Computed values

## Ni-site Ru at the (011) twin boundary in NiSi (MnP structure type), one solute atom per 0.66 nm²
r²SCAN results
remark: not checked against measurements
solute-induced change in the work of separation per solute atom in the Rice-Wang model, lowest-energy site on either fracture surface (negative = embrittling): 0.13 eV
segregation-induced change in ideal work of fracture per unit area, solute at its most stable site on either fracture surface: 0.03 J m⁻²
free-surface segregation energy ΔE_seg^FS in NiSi, relative to the solute on a substitutional bulk site, for the most stable site on either fracture surface (negative = segregation favored): 0.06 eV

## Pt at the (11-21)[1-100] symmetric tilt grain boundary in hcp Ru, one solute atom per 0.84 nm²
GGA-PBEsol results
remark: only its sign in r2SCAN was checked against measurements
solute-induced change in the work of separation per solute atom in the Rice-Wang model, lowest-energy site on either fracture surface (negative = embrittling): -0.74 eV

## Ar at the Σ5 (310)[001] symmetric tilt grain boundary in bcc Mo, one solute atom per 0.78 nm²
r²SCAN results
remark: only its sign was checked against measurements
solute-induced change in the work of separation per solute atom in the Rice-Wang model, lowest-energy site on either fracture surface (negative = embrittling): -6.79 eV
segregation-induced change in ideal work of fracture per unit area, solute at its most stable site on either fracture surface: -1.39 J m⁻²

## phosphorus at the coincidence-lattice interface between the (111) face of Cu and the (0001) face of Ti, one solute atom per 0.66 nm², matched at 4:3 surface cells, rotated by 30°, Ti strained by -0.6% and -0.6%
GGA-PBEsol results
remark: the same calculation in r2SCAN missed its lab check; an idealized interface, with no sites tried inside the Ti; the conductor would break within itself first
ΔW_sep per solute atom (Rice-Wang), solute on the Cu fracture surface, negative for embrittlement: -0.22 eV

## Ge at the Rh(111)/β-Si3N4(0001) coincidence interface, one solute atom per 1.56 nm², matched at 25:3 surface cells, rotated by 30°, Si3N4 strained by 2% and 2%
GGA-PBEsol results
remark: the same calculation in r2SCAN missed its lab check; an idealized interface, with no sites tried inside the Si3N4; the fracture surfaces are metastable
ΔW_sep per solute atom (Rice-Wang), solute on the Rh fracture surface, negative for embrittlement: -0.10 eV

## Cu at the Mo(110)/TaN(0001) coincidence interface with N-terminated WC-type TaN, one solute atom per 1.05 nm², matched at 15:14 surface cells, rotated by 0.4°, TaN strained by 1.4% and -0.7%
GGA-PBEsol results
remark: the same calculation in r2SCAN missed its lab check; an idealized interface, with no sites tried inside the TaN; the fracture surfaces are metastable
ΔW_sep per solute atom (Rice-Wang), solute on the Mo fracture surface, negative for embrittlement: -0.97 eV

## F impurity at the Σ7 (321)[-111] symmetric tilt grain boundary of face-centered cubic Cu, one solute atom per 0.96 nm²
r²SCAN results
remark: only its sign was checked against measurements
free-surface minus interface segregation energy per solute atom (Rice-Wang, negative = embrittling), with the solute at its as-cleaved surface site: -1.62 eV
change in work of separation per unit area (solute left in its as-cleaved position): -0.27 J m⁻²

## interfacial Ge in Mo(110)/bcc Ta(110) matched in a coincidence cell, one solute atom per 0.63 nm², matched at 9:8 surface cells, rotated by 19.5°, Ta strained by 1.1% and 1.1%
GGA-PBEsol results
remark: the same calculation in r2SCAN missed its lab check; an idealized interface, with no sites tried inside the Ta; an atom of the conductor has entered the other material
ΔW_sep per solute atom (Rice-Wang), solute on the Mo fracture surface, negative for embrittlement: -1.53 eV

## interstitial B at the tetragonal MoSi2(110)/Ru(0001) coincidence interface, one solute atom per 1.24 nm², matched at 7:19 surface cells, rotated by 4.2°, Ru strained by 1.6% and 1.3%
r²SCAN results
remark: this method missed its lab check; an idealized interface, with no sites tried inside the Ru; the conductor would break within itself first
ΔW_sep per solute atom (Rice-Wang), solute on the Ru fracture surface, negative for embrittlement: -0.58 eV
solute-induced change in work of separation, with the solute on the Ru side after fracture: -0.08 J m⁻²

## Ag impurity at the Σ7 (321)[-111] symmetric tilt grain boundary of face-centered cubic Rh, one solute atom per 0.81 nm²
GGA-PBEsol results
remark: only its sign in r2SCAN was checked against measurements
free-surface minus interface segregation energy per solute atom (Rice-Wang, negative = embrittling), with the solute at its as-cleaved surface site: -0.74 eV

## interfacial Zr in the Mo(110)/two-layer graphene coincidence supercell, one solute atom per 1.12 nm², matched at 16:22 surface cells, rotated by 6.2°, graphene strained by -0.1% and -2.6%
rev-vdW-DF2 results
remark: the same calculation in r2SCAN missed its lab check; an idealized interface, with no sites tried inside the graphene
change in work of separation per solute atom (Rice-Wang model, solute left on the graphene surface, negative for embrittlement): 6.08 eV

## vanadium at the coincidence-lattice interface of copper (111) with the titanium-terminated (111) face of TiN, one solute atom per 0.66 nm², matched at 4:3 surface cells, rotated by 30°, TiN strained by -2.4% and -2.4%
GGA-PBEsol results
remark: the same calculation in r2SCAN missed its lab check; an idealized interface, with no sites tried inside the TiN; the conductor would break within itself first
ΔW_sep per solute atom (Rice-Wang), solute on the Cu fracture surface, negative for embrittlement: 0.43 eV

## Mg at the coincidence interface of Ru(0001) with N-terminated TiN(111), one solute atom per 1.01 nm², matched at 16:13 surface cells, rotated by 13.9°, TiN strained by 0.3% and 0.3%
GGA-PBEsol results
remark: the same calculation in r2SCAN missed its lab check; an idealized interface, with no sites tried inside the TiN
ΔW_sep per solute atom (Rice-Wang), solute on the TiN fracture surface, negative for embrittlement: -1.49 eV

## Zn at the Mo(110)/TiN(111) coincidence interface with Ti-terminated TiN, one solute atom per 0.98 nm², matched at 14:13 surface cells, rotated by 0.8°, TiN strained by 0.2% and -2.7%
r²SCAN results
remark: this method missed its lab check; an idealized interface, with no sites tried inside the TiN
ΔW_sep per solute atom (Rice-Wang), solute on the TiN fracture surface, negative for embrittlement: -0.35 eV
change in Griffith work of interfacial separation due to the solute, per unit area, solute on the TiN free surface after cleavage: -0.06 J m⁻²

## Zn at the Rh(111)/TaN(0001) coincidence interface with Ta-terminated WC-type TaN, one solute atom per 1.00 nm², matched at 16:13 surface cells, rotated by 13.9°, TaN strained by 1.5% and 1.5%
RPBE results
remark: the same calculation in r2SCAN missed its lab check; an idealized interface, with no sites tried inside the TaN; the conductor would break within itself first
ΔW_sep per solute atom (Rice-Wang), solute on the TaN fracture surface, negative for embrittlement: -0.15 eV

## Co substituting for Ti at the coincidence interface of C54 TiSi2(001) with Ti-terminated TiN(111), one solute atom per 1.38 nm², matched at 7:19 surface cells, rotated by 4.2°, TiN strained by -3.1% and -3.6%, with a the shortest axis and c the longest
r²SCAN results
remark: this method missed its lab check; an idealized interface, with no sites tried inside the TiN; the host has moments that may be an artifact; the interface was relaxed in a higher electronic state; the fracture surfaces are metastable; the conductor would break within itself first
ΔW_sep per solute atom (Rice-Wang), solute on the TiSi2 fracture surface, negative for embrittlement: -0.16 eV
change in Griffith work of interfacial separation due to the solute, per unit area, solute on the TiSi2 free surface after cleavage: -0.02 J m⁻²